Calculations on a C atom (in C8H10O2Ru; bonded to O and Ru; one of 2 alike) of the adsorbed product of the step Ru(dmbd)(CO)3 → Ru(dmbd)(CO)2* + CO (dmbd = 2,3-dimethylbutadiene) on hydroxylated monoclinic HfO<sub>2</sub> (-111) facet with 2.3 terminal OH and 2.3 μ-OH groups per nm² (adsorbed at a surface density of 0.76 × 10¹⁴ per cm²) with r²SCAN ΔSCF on r²SCAN+rVV10 geometries (remark: its lab check passed, but had no case like this; the product may have lower forms) yield a C 1s BE (vs. E<sub>vac</sub> of the adsorbate-free surface, one-point calibration to experiment) of 291.88 eV.
With HSE06 ΔSCF on r²SCAN+rVV10 geometries, we obtain for a C atom (in C8H17N2Ni; bonded to 3 H and C; 3.1 Å above the adsorbate-free surface's top heavy atom; one of 4 alike) of the adsorbed product of the step O-H* + Ni(iPr-amd)2 → O-Ni(iPr-amd)* + HiPr-amd (iPr-amd = N,N'-diisopropylacetamidinato) on (101) surface of α-cristobalite SiO<sub>2</sub> with a single-silanol density of 4.9 nm⁻² (adsorbed at a surface density of 0.61 × 10¹⁴ per cm²) (remark: its lab check passed, but had no case like this; the product may have lower forms) a C 1s BE (vs. E<sub>vac</sub> of the adsorbate-free surface, one-point calibration to experiment) of 290.79 eV.